Calculated properties

amorphous SiO₂ slab bearing 4.1 OH per square nanometer of surface, band of the Si-O stretch of OH bonded to Si (the higher in wavenumber of 2 such; one mode per cell) at the reacting site before the step O-H* + O-HfI3* → (O)2HfI2* + HI (earlier: HfI4 binds at O-H and loses I as HI), 1.5 nm² surface cell
functional: rev-vdW-DF2
remark: not checked against measurements; one small patch, and a learned potential made the glass
infrared intensity per cell for polarization perpendicular to the surface: 26 km/mol

bare Si(001)-2×1, band of the wag of BH2 bonded to Si and Sn (one mode per cell) at the reacting site after the step BH3(g) → BH2* + H* (at the two atoms of one dimer (bare Si and bare Sn)), 2.4 nm² surface cell
functional: PBEsol
remark: not checked against measurements; the product may have lower forms
infrared intensity per cell for polarization perpendicular to the surface: 0.0 km/mol

Ru(0001) covered by a quarter monolayer of hcp-hollow O in a (2×2) structure, band of the umbrella of CH3 bonded to C (one mode per cell) at the reacting site after the step Pt(MeCp)Me3 → Pt(MeCp)Me2* + Me*, 1.0 nm² surface cell
functional: r2SCAN+rVV10
remark: not checked against measurements; the product may have lower forms
infrared intensity per cell for polarization perpendicular to the surface: 0.2 km/mol

GaN(10-10), with one NH2 on each top Ga and one H on each top N, band of the bend of NH bonded to three Ga (2 modes per cell) at the reacting site after the step N-H* + SiMe3(NMe2) → N-SiMe3* + HNMe2, 1.0 nm² cell
functional: rev-vdW-DF2
remark: not checked against measurements; the product may have lower forms
infrared intensity per cell for polarization perpendicular to the surface: 2.7 km/mol

hydroxyl-terminated beta-Ga₂O₃(010) with 5.8 terminal and 5.8 bridged OH per nm², band of the bend of OH bonded to two Ga (mixed with the Ga-O stretch of OH bonded to Ga; the 6th highest in wavenumber of 6 such; 2 modes per cell), 1.4 nm² surface cell
functional: PBEsol
remark: not checked against measurements
infrared intensity per cell for polarization perpendicular to the surface: 12 km/mol

4H-SiC(0001) slab with one H adsorbed on every first-layer Si atom, band of the antisymmetric N-C stretch of CH3 bonded to N (mixed with the rock of CH3 bonded to N; 2 modes per cell) at the reacting site after the step Si-H* + Hf(NMe2)4 → Si-Hf(NMe2)3* + HNMe2, 1.0 nm² surface cell
functional: r2SCAN+rVV10
remark: not checked against measurements; the product may have lower forms
infrared intensity per cell for polarization perpendicular to the surface: 0.0 km/mol

ZB ZnS(110) at a coverage of 1 H₂S per top-layer Zn (2/3 as H₂S*, 1/3 as SH* + H*), band of the symmetric C-H stretch of CH3 bonded to Si (3 modes per cell) at the reacting site after the step S-H* + SiMe3(NMe2) → S-SiMe3* + HNMe2, 1.2 nm² surface cell
functional: rev-vdW-DF2
remark: not checked against measurements; the product may have lower forms
infrared intensity per cell for polarization perpendicular to the surface: 8.5 km/mol

W(110) with no preadsorbed species, band of the up-and-down vibration of H bonded to three W (mixed with the in-plane vibration of H bonded to three W; one mode per cell) at the reacting site after the step aniline → NHPh* + H* (aniline dissociates at a bond to H), 1.1 nm² surface cell
functional: PBEsol
remark: not checked against measurements; the product may have lower forms
infrared intensity per cell for polarization perpendicular to the surface: 0.7 km/mol

amorphous HfO₂ with 6.7 F atoms/nm², band of the antisymmetric Hf-F stretch of F bonded to two Hf (one mode per cell), 1.2 nm² surface cell
functional: PBEsol
remark: not checked against measurements; one small patch, and a learned potential made the glass
infrared intensity per cell for polarization perpendicular to the surface: 2.5 km/mol

β-Si3N4(0001) with 6.0 NH2 and 6.0 NH per nm², band of the bend of NH bonded to two Si (the 3rd highest in wavenumber of 3 such; one mode per cell) at the reacting site after the step N-H* + Si(nPr)Cl3 → N-Si(nPr)Cl2* + HCl, 1.5 nm² cell
functional: PBEsol
remark: not checked against measurements; the product may have lower forms; rough, from few k-points
IR intensity per cell summed over both in-plane directions: 110 km/mol

amorphous InGaZnO₄ slab bearing 6.9 OH per square nanometer of surface, band of the skeletal bend at SiH2 bonded to N and O (mixed with the skeletal bend at C bonded to three C and N; rock of CH3 bonded to C; one mode per cell) at the reacting site before the step O-H* + O-SiH2(NHtBu)* → (O)2SiH2* + tBuNH2 (earlier: SiH2(NHtBu)2 binds at O-H and loses NHtBu as tBuNH2), 1.2 nm² surface cell
functional: r2SCAN+rVV10
remark: not checked against measurements; one small patch, and a learned potential made the glass
infrared intensity per cell for polarization perpendicular to the surface: 1.5 km/mol

bare Rh(111), band of the rock of CH3 bonded to Al and Rh (the higher in wavenumber of 2 such; one mode per cell) at the reacting site before the step Cl* + AlMe2* → AlMe2Cl (earlier: AlMe2Cl monomer dissociates at its bond to Cl), 1.0 nm² cell
functional: r2SCAN+rVV10
remark: not checked against measurements
infrared intensity per cell for polarization perpendicular to the surface: 0.0 km/mol

AlN(101̄0) with all Al on-top sites singly occupied by NH₂ and all N on-top sites by H, band of the bend of NH bonded to three Al (the 4th highest in wavenumber of 4 such; one mode per cell) at the reacting site after the step N-H* + HfCl4 → N-HfCl3* + HCl, 0.9 nm² surface cell
functional: PBEsol
remark: not checked against measurements; the product may have lower forms; rough, from few k-points
IR intensity per cell summed over both in-plane directions: 280 km/mol

Cu(110) with no preadsorbed species, band of the symmetric C-H stretch of CH3 bonded to Si (3 modes per cell) at the reacting site after the step SiMe3(NMe2) → SiMe3* + NMe2*, 1.1 nm² surface cell
functional: PBEsol
remark: not checked against measurements; the product may have lower forms
infrared intensity per cell for polarization perpendicular to the surface: 9.1 km/mol

Si₀.₅Ge₀.₅(100), dimers OH-terminated on Si and H-terminated on Ge, alternating sides along the row, band of the bend of OH bonded to Si (mixed with the Si-O stretch of OH bonded to Si; motion of the slab's own bonds; 2 modes per cell) at the reacting site after the step O-H* + SiMe3(NMe2) → O-SiMe3* + HNMe2, 1.2 nm² surface cell
functional: r2SCAN+rVV10
remark: not checked against measurements; one random arrangement of the alloy; the product may have lower forms
infrared intensity per cell for polarization perpendicular to the surface: 8.6 km/mol

OH-terminated α-Al₂O₃(0001) with 15.3 bridging OH nm⁻², band of the O-H stretch of OH bonded to two Al (mixed with the O-H stretch of weakly hydrogen-bonded OH bonded to two Al; one mode per cell) at the reacting site before the step O-H* + (O)2MoF4* → (O)3MoF3* + HF (earlier: MoF6 binds at O-H and loses F as HF, then the grafted group loses F as HF to another O-H), 1.4 nm² surface cell
functional: PBEsol
remark: not checked against measurements
infrared intensity per cell for polarization perpendicular to the surface: 5.7 km/mol

Mo(110) with no preadsorbed species, band of the antisymmetric deformation of CH3 bonded to three Mo (mixed with the umbrella of CH3 bonded to three Mo; the lower in wavenumber of 2 such; one mode per cell) at the reacting site after the step NMe2* → NMe* + CH3* (earlier: NMe2 is adsorbed alone), 1.1 nm² surface cell
functional: rev-vdW-DF2
remark: not checked against measurements; the product may have lower forms
infrared intensity per cell for polarization perpendicular to the surface: 4.7 km/mol

hydroxylated hexagonal La₂O₃(0001) with 10.0 × 10¹⁴ OH per cm², band of the bend of OH bonded to three La (one mode per cell) at the reacting site after the step O-H* + SiMe3(NMe2) → O-SiMe3* + HNMe2, 1.2 nm² surface cell
functional: r2SCAN+rVV10
remark: not checked against measurements; one of several forms of this termination; the product may have lower forms
infrared intensity per cell for polarization perpendicular to the surface: 3.2 km/mol

Ir(111), with a quarter layer of O in fcc hollows (2×2), band of the C-C stretch of CH bonded to two C and Ru (mixed with the bend of CH bonded to two C and Ru; the higher in wavenumber of 2 such; 2 modes per cell) at the reacting site after the step RuCp2 → Ru(C5H5)* + C5H5*, 1.0 nm² cell
functional: r2SCAN+rVV10
remark: not checked against measurements; the product may have lower forms
infrared intensity per cell for polarization perpendicular to the surface: 0.4 km/mol